DFT results

1. HfO2 (Pca21), Si on Hf's site next to Ta on Hf's site, charge -2, spin 1/2, about C1 symmetry, nucleus: O with 2 Hf at 2.01 to 2.21 Å and 1 Ta at 2.09 Å, 2.09 Å from the atom with the most spin: HSE06 (remark: the electron may be partly the host's own) principal ¹⁷O hyperfine value (smallest in size) -3.04 MHz, principal ¹⁷O hyperfine value (middle in size) 5.86 MHz, principal ¹⁷O hyperfine value (largest in size) 7.10 MHz, core-polarization part of the isotropic ¹⁷O hyperfine coupling 0.76 MHz
2. theta-Al2O3, hafnium-fluorine pair (Hf(Al)–F(O)), charge -1, spin 1/2, on the O site with 3 Al at a mean 1.83 Å and the Al site with 6 O at a mean 1.93 Å, about C1 symmetry, nucleus: O with 3 Al at 1.74 to 1.87 Å, 3.46 Å from the atom with the most spin: HSE06 principal ¹⁷O hyperfine value (smallest in size) -21.3 MHz, principal ¹⁷O hyperfine value (middle in size) -21.4 MHz, principal ¹⁷O hyperfine value (largest in size) -28.4 MHz, core-polarization part of the isotropic ¹⁷O hyperfine coupling 1.31 MHz
3. monoclinic ZrO2 (P21/c), Hf on Zr's site next to Ti on Zr's site, charge -2, spin 1, about C1 symmetry, nucleus: O with 2 Zr at 1.98 to 2.08 Å and 1 Ti at 2.15 Å, 2.15 Å from the atom with the most spin: HSE06 principal ¹⁷O hyperfine value (smallest in size) 0.42 MHz, principal ¹⁷O hyperfine value (middle in size) 1.33 MHz, principal ¹⁷O hyperfine value (largest in size) 2.29 MHz, core-polarization part of the isotropic ¹⁷O hyperfine coupling -0.43 MHz
4. rutile TiO2 (P42/mnm), osmium replacing titanium (Os(Ti)), charge +3, spin 1/2, about D2h symmetry, nucleus: O with 3 Ti at 1.85 to 2.00 Å, 4.61 Å from the atom with the most spin, mean of 4 alike: HSE06 principal ¹⁷O hyperfine value (smallest in size) -0.46 MHz, principal ¹⁷O hyperfine value (middle in size) -0.52 MHz, principal ¹⁷O hyperfine value (largest in size) -2.15 MHz, core-polarization part of the isotropic ¹⁷O hyperfine coupling 0.32 MHz